Calculated properties

rev-vdW-DF2 gives O2 Pb1 Zn1 (#99) (-3% strain along [100], no Poisson relaxation) an average electron effective mass of 0.59 mₑ.

rev-vdW-DF2 predicts that Ba2 O6 Ti1 Zr1 (#123) (under 2 GPa) (remark: doubtful) has an average electron effective mass of 0.68 mₑ.

PBE+D3 predicts that SrLaGaO4 (I4mm) has an average electron effective mass of 0.70 mₑ.

r²SCAN gives N2 Sc1 Y1 (#115) an average electron effective mass of 0.77 mₑ.

r²SCAN gives ordered Na0.5Li0.5S (#194) (+2.25% equibiaxial strain in (0001)) an average electron effective mass of 0.46 mₑ.

PBE gives Br1 Cl1 H4 Mn1 O2 (#8) (+1.5% strain along [010], no Poisson relaxation) (remark: doubtful) an average electron effective mass of 2.59 mₑ.

LDA gives ordered InBr0.5I0.5 (#8) (-1% equibiaxial strain in (001)) an average electron effective mass of 0.16 mₑ.

PBEsol predicts that Cd1 H2 O4 Sn1 (#6) (lattice fixed to that of H2CdGeO4) has an average electron effective mass of 0.28 mₑ.

r²SCAN gives Li2 Nb1 O6 Sb1 (#148) (+2% strain along [11-20], no Poisson relaxation) (remark: doubtful) an average electron effective mass of 0.70 mₑ.

PBEsol gives α-NaFeO2-type LiInSe2 (R-3m) (on the lattice of LiGdSe2) an average electron effective mass of 0.40 mₑ.

PBE predicts that Ge1 O8 Si1 Sn2 (#10) (+3% equibiaxial strain in (001)) has an average electron effective mass of 0.21 mₑ.

PBEsol gives O5 Ta1 V1 (#11) (-3% axial strain in the [100] direction) (remark: doubtful) an average electron effective mass of 3.57 mₑ.